## NH₃ attack on an Al(OH)₂(H₂O)-NHAl(OH)₂(H₂O) cluster representing AlN with Al–N bond rupture in aqueous medium, pathway with the entering group first bound to the metal, at 1 M etchant with 3 more explicit waters
PBE0-D3(BJ)/SMD//B3LYP-D4 results
remark: this method missed its lab check; includes the metal's uptake of water; the metal may hold too few waters; forms with a further bridge, which can be much lower, were left out
Gibbs energy of the reactant complex relative to the separated reactants (25 °C): -27.4 kJ/mol
Gibbs energy of the first transition state relative to the separated reactants (Al-N forms, 25 °C): 15.6 kJ/mol
Gibbs energy of the intermediate relative to the separated reactants (with the bond whole and a new group other than water on the metal, 25 °C): -5.6 kJ/mol
Gibbs energy of the second transition state relative to the separated reactants (Al-N breaks, 25 °C): 41.1 kJ/mol
Gibbs energy of the product complex relative to the separated reactants (25 °C): -39.3 kJ/mol